formula  symmetry  method  mean atomic volume [Å³/atom]
ErLuNi  Pnma  r2SCAN  22